First-principles data

Within r²SCAN, GaAl4GeSb4 [I-4] is found to have a density of 4.36 g/cm³, an energy above competing phases of 59 meV/atom, a cohesive energy of 3.28 eV/atom and a states at Fermi level of 0.31 per eV per atom. Within a calculation of effective masses (r2SCAN on HSE06's structure, without spin-orbit coupling), Na2Sn2O3 [R32] is found to have a hole mass in the lightest direction of 0.26 mₑ, a hole mass in the heaviest direction of 1.57 mₑ, a holes' distance to the next band at their edge of 2.48 eV, an electrons' least distance to the next band, among the states near their edge of 0.16 eV, a holes' least distance to the next band, among the states near their edge of 2.36 eV and a mean mass of the heavier carrier in r2SCAN of 1.36 mₑ.